First-principles data

P21/c monoclinic phase of ZrO$_{2}$ with La dopants at 6.25% of cation sites and charge-neutralizing O vacancies at 1.56% of sites, on a (001) polar-phase template at +2% epitaxial strain, in its own energetically favored orientation, one Zr$_{30}$La$_{2}$O$_{63}$ quasirandom configuration
functional: HSE06 on r2SCAN+rVV10 geometries
remark: not checked against measurements
energy relative to the polar Pca21 film: -66.8 meV per formula unit

monoclinic (P21/c) Hf0.5Zr0.5O2 with Be on 3.12% of the cation sites and compensating vacancies on 1.56% of the O sites, clamped to the polar phase's (111) plane at 0% biaxial strain, in its own lowest orientation, one quasi-random Zr16Hf15BeO63 cell
functional: HSE06 on r2SCAN+rVV10 geometries
remark: not checked against measurements; the monoclinic phase is strongly distorted
energy relative to the polar Pca21 film: 10.7 meV per formula unit

monoclinic (P21/c) HfO2 with Mg on 6.25% of the cation sites and compensating vacancies on 3.12% of the O sites, clamped to the polar phase's (111) plane at 0% biaxial strain, in its own lowest orientation, one quasi-random Hf30Mg2O62 cell
functional: r2SCAN meta-GGA
remark: not checked against measurements; the monoclinic phase is strongly distorted
energy relative to the polar Pca21 film: 18.2 meV per formula unit

P42/nmc tetragonal ZrO$_{2}$:N (3.12% of anion sites) with charge-compensating V_O (1.56% of O sites), Zr$_{32}$O$_{61}$N$_{2}$ supercell in its lowest-energy orientation, clamped to the +2% biaxially strained (001) plane of the polar phase
functional: DFT-LDA
remark: the same calculation in r2SCAN+rVV10 missed its lab check; the tetragonal cell is distorted, and is tetragonal only on average
energy relative to the polar Pca21 film: -12.8 meV per formula unit

P42/nmc tetragonal Hf$_{0.5}$Zr$_{0.5}$O$_{2}$, Zn on 3.12% of cation sites, compensating O vacancies on 1.56% of O sites, on a (111) polar-phase template at 0% epitaxial strain, in its own energetically favored orientation, one Zr$_{16}$Hf$_{15}$ZnO$_{63}$ quasirandom configuration
functional: HSE06 on r2SCAN+rVV10 geometries
remark: the same calculation in r2SCAN+rVV10 missed its lab check
energy relative to the polar Pca21 film: 34.9 meV per formula unit

antipolar Hf$_{0.5}$Zr$_{0.5}$O$_{2}$, orthorhombic, SG 61 (Pbca), on a (011) polar-phase template at +2% epitaxial strain, in its own energetically favored orientation, one Hf$_{16}$Zr$_{16}$O$_{64}$ quasirandom configuration
functional: r2SCAN meta-GGA
remark: not checked against measurements
energy relative to the polar Pca21 film: 1.7 meV per formula unit

antipolar orthorhombic (Pbca) ZrO2 with Er on 6.25% of the cation sites and compensating vacancies on 1.56% of the O sites, clamped to the polar phase's (111) plane at 0% biaxial strain, in its own lowest orientation, one quasi-random Zr30Er2O63 cell
functional: r2SCAN+rVV10
remark: not checked against measurements
energy relative to the polar Pca21 film: -9.2 meV per formula unit

P21/c Hf$_{0.5}$Zr$_{0.5}$O$_{2}$ with 6.25% of the cations replaced by Sn, on a (111) polar-phase template at +2% epitaxial strain, in its own energetically favored orientation, one Hf$_{15}$Zr$_{15}$Sn$_{2}$O$_{64}$ quasirandom configuration
functional: DFT-LDA
remark: not checked against measurements
energy relative to the polar Pca21 film: -10.7 meV per formula unit

P21/c HfO$_{2}$ with 6.25% of the cations replaced by Sn, on a (111) polar-phase template at +2% epitaxial strain, in its own energetically favored orientation, one Hf$_{30}$Sn$_{2}$O$_{64}$ quasirandom configuration
functional: DFT-LDA
remark: not checked against measurements
energy relative to the polar Pca21 film: -11.3 meV per formula unit

Sr-doped antipolar orthorhombic Pbca HfO$_{2}$ with 6.25% Sr on the cation sites and 3.12% charge-compensating O vacancies on the O sites, on a (001) polar-phase template at +2% epitaxial strain, in its own energetically favored orientation, one Hf$_{30}$Sr$_{2}$O$_{62}$ quasirandom configuration
functional: r2SCAN meta-GGA
remark: not checked against measurements
energy relative to the polar Pca21 film: -27.8 meV per formula unit

Gd-doped antipolar orthorhombic Pbca HfO$_{2}$ with 6.25% Gd on the cation sites and 1.56% charge-compensating O vacancies on the O sites, on a (001) polar-phase template at -1% epitaxial strain, in its own energetically favored orientation, one Hf$_{30}$Gd$_{2}$O$_{63}$ quasirandom configuration
functional: HSE06 on r2SCAN+rVV10 geometries
remark: not checked against measurements
energy relative to the polar Pca21 film: -15.8 meV per formula unit

P21/c monoclinic phase of Hf$_{0.5}$Zr$_{0.5}$O$_{2}$ with Ba dopants at 6.25% of cation sites and charge-neutralizing O vacancies at 3.12% of sites, on a (001) polar-phase template at -2% epitaxial strain, in its own energetically favored orientation, one Hf$_{15}$Zr$_{15}$Ba$_{2}$O$_{62}$ quasirandom configuration
functional: HSE06 on r2SCAN+rVV10 geometries
remark: not checked against measurements
energy relative to the polar Pca21 film: -25.7 meV per formula unit

Y/Ta co-doped orthorhombic Pbcn Hf$_{0.5}$Zr$_{0.5}$O$_{2}$ with 6.25% Y and 6.25% Ta on the cation sites, on a (001) polar-phase template at -2% epitaxial strain, in its own energetically favored orientation, one Hf$_{14}$Zr$_{14}$Y$_{2}$Ta$_{2}$O$_{64}$ quasirandom configuration
functional: HSE06 on r2SCAN+rVV10 geometries
remark: not checked against measurements
energy relative to the polar Pca21 film: -23.8 meV per formula unit

polar orthorhombic (Pca21) Hf0.5Zr0.5O2 with Sr on 3.12% of the cation sites and compensating vacancies on 1.56% of the O sites, clamped to the polar phase's (001) plane at -3% biaxial strain, in its own lowest orientation, one quasi-random Zr16Hf15SrO63 cell
functional: HSE06 on r2SCAN+rVV10 geometries
remark: not checked against measurements
energy relative to the polar Pca21 film: -63.6 meV per formula unit

P21/c Hf$_{0.5}$Zr$_{0.5}$O$_{2}$ with 12.5% of the cations replaced by Ti, on a (111) polar-phase template at +2% epitaxial strain, in its own energetically favored orientation, one Hf$_{14}$Zr$_{14}$Ti$_{4}$O$_{64}$ quasirandom configuration
functional: DFT (PBEsol)
remark: not checked against measurements
energy relative to the polar Pca21 film: -22.6 meV per formula unit

P42/nmc tetragonal ZrO$_{2}$, Ca on 6.25% of cation sites, compensating O vacancies on 3.12% of O sites, on a (001) polar-phase template at 0% epitaxial strain, in its own energetically favored orientation, one Zr$_{30}$Ca$_{2}$O$_{62}$ quasirandom configuration
functional: DFT (PBEsol)
remark: the same calculation in r2SCAN+rVV10 missed its lab check; the polar phase is strongly distorted; the tetragonal cell is distorted, and is tetragonal only on average
energy relative to the polar Pca21 film: -9.2 meV per formula unit

tetragonal (P42/nmc) ZrO2 with Nd on 6.25% of the cation sites and compensating vacancies on 1.56% of the O sites, clamped to the polar phase's (001) plane at 0% biaxial strain, in its own lowest orientation, one quasi-random Zr30Nd2O63 cell
functional: r2SCAN meta-GGA
remark: the same calculation in r2SCAN+rVV10 missed its lab check
energy relative to the polar Pca21 film: 10.7 meV per formula unit

P21/c monoclinic phase of HfO$_{2}$ with Lu dopants at 6.25% of cation sites and charge-neutralizing O vacancies at 1.56% of sites, on a (001) polar-phase template at -2% epitaxial strain, in its own energetically favored orientation, one Hf$_{30}$Lu$_{2}$O$_{63}$ quasirandom configuration
functional: r2SCAN+rVV10
remark: not checked against measurements
energy relative to the polar Pca21 film: -27.6 meV per formula unit

Pca2₁ ZrO$_{2}$ with 3.12% Be on cation sites, compensated by vacancies on 1.56% of O sites, on a (001) polar-phase template at 0% epitaxial strain, in its own energetically favored orientation, one Zr$_{31}$BeO$_{63}$ quasirandom configuration
functional: HSE06 on r2SCAN+rVV10 geometries
remark: not checked against measurements
energy relative to the polar Pca21 film: 0.1 meV per formula unit

P42/nmc tetragonal ZrO$_{2}$, Lu on 6.25% of cation sites, compensating O vacancies on 1.56% of O sites, on a (111) polar-phase template at -2% epitaxial strain, in its own energetically favored orientation, one Zr$_{30}$Lu$_{2}$O$_{63}$ quasirandom configuration
functional: DFT (PBEsol)
remark: the same calculation in r2SCAN+rVV10 missed its lab check
energy relative to the polar Pca21 film: -13.1 meV per formula unit

monoclinic (P21/c) Hf0.5Zr0.5O2 with Ba on 3.12% of the cation sites and compensating vacancies on 1.56% of the O sites, clamped to the polar phase's (111) plane at 0% biaxial strain, in its own lowest orientation, one quasi-random Zr16Hf15BaO63 cell
functional: DFT (PBEsol)
remark: not checked against measurements; the monoclinic phase is strongly distorted
energy relative to the polar Pca21 film: 56.6 meV per formula unit

Pca2₁ ZrO$_{2}$ with 6.25% In on cation sites, compensated by vacancies on 1.56% of O sites, on a (001) polar-phase template at -2% epitaxial strain, in its own energetically favored orientation, one Zr$_{30}$In$_{2}$O$_{63}$ quasirandom configuration
functional: DFT (PBEsol)
remark: not checked against measurements
energy relative to the polar Pca21 film: -23.4 meV per formula unit

m-ZrO$_{2}$ (space group P21/c) with uncompensated oxygen vacancies at 1.56% of oxygen sites, Zr$_{32}$O$_{63}$ supercell in its lowest-energy orientation, clamped to the 0% biaxially strained (001) plane of the polar phase
functional: DFT-LDA
remark: not checked against measurements
energy relative to the polar Pca21 film: -29.9 meV per formula unit

polar orthorhombic (Pca21) HfO2 with Er on 6.25% of the cation sites and compensating vacancies on 1.56% of the O sites, clamped to the polar phase's (001) plane at +2% biaxial strain, in its own lowest orientation, one quasi-random Hf30Er2O63 cell
functional: r2SCAN+rVV10
remark: not checked against measurements
energy relative to the polar Pca21 film: -15.7 meV per formula unit

polar orthorhombic (Pca21) Hf0.5Zr0.5O2 with Sr on 6.25% of the cation sites and compensating vacancies on 3.12% of the O sites, clamped to the polar phase's (001) plane at 0% biaxial strain, in its own lowest orientation, one quasi-random Hf15Zr15Sr2O62 cell
functional: r2SCAN+rVV10
remark: not checked against measurements
energy relative to the polar Pca21 film: 0.0 meV per formula unit

Pca2₁ HfO$_{2}$ with 6.25% Nd on cation sites, compensated by vacancies on 1.56% of O sites, on a (111) polar-phase template at 0% epitaxial strain, in its own energetically favored orientation, one Hf$_{30}$Nd$_{2}$O$_{63}$ quasirandom configuration
functional: DFT (PBEsol)
remark: not checked against measurements
energy relative to the polar Pca21 film: 0.0 meV per formula unit

Gd-doped antipolar orthorhombic Pbca ZrO$_{2}$ with 12.5% Gd on the cation sites and 3.12% charge-compensating O vacancies on the O sites, on a (111) polar-phase template at +2% epitaxial strain, in its own energetically favored orientation, one Zr$_{28}$Gd$_{4}$O$_{62}$ quasirandom configuration
functional: r2SCAN meta-GGA
remark: not checked against measurements; the polar phase is strongly distorted; a more distorted form of the stress-free polar phase is lower
energy relative to the polar Pca21 film: -18.2 meV per formula unit

Sc-doped antipolar orthorhombic Pbca HfO$_{2}$ with 6.25% Sc on the cation sites and 1.56% charge-compensating O vacancies on the O sites, on a (111) polar-phase template at -3% epitaxial strain, in its own energetically favored orientation, one Hf$_{30}$Sc$_{2}$O$_{63}$ quasirandom configuration
functional: DFT-LDA
remark: not checked against measurements
energy relative to the polar Pca21 film: -28.0 meV per formula unit

monoclinic (P21/c) ZrO2, clamped to the polar phase's (101) plane at -3% biaxial strain, in its own lowest orientation
functional: DFT (PBEsol)
remark: not checked against measurements; the monoclinic phase is strongly distorted
energy relative to the polar Pca21 film: -10.6 meV per formula unit

P21/c ZrO$_{2}$ with 12.5% of the cations replaced by Ce, on a (111) polar-phase template at +2% epitaxial strain, in its own energetically favored orientation, one Zr$_{28}$Ce$_{4}$O$_{64}$ quasirandom configuration
functional: r2SCAN+rVV10
remark: not checked against measurements
energy relative to the polar Pca21 film: 5.0 meV per formula unit

monoclinic (P21/c) ZrO2 with Ce on 6.25% of the cation sites, clamped to the polar phase's (111) plane at +1% biaxial strain, in its own lowest orientation, one quasi-random Zr30Ce2O64 cell
functional: DFT (PBEsol)
remark: not checked against measurements
energy relative to the polar Pca21 film: 21.8 meV per formula unit

polar o-HfO$_{2}$ co-doped on the cation sublattice with Al (6.25%) and Nb (6.25%), on a (001) polar-phase template at -2% epitaxial strain, in its own energetically favored orientation, one Hf$_{28}$Al$_{2}$Nb$_{2}$O$_{64}$ quasirandom configuration
functional: DFT-LDA
remark: not checked against measurements
energy relative to the polar Pca21 film: -17.3 meV per formula unit